Mg2GaO2(BO3) (Pbam, No. 55), temp. 600 K | r²SCAN | frequency below which heat is carried (50%) 108 cm-1 | frequency below which heat is carried (90%) 309 cm-1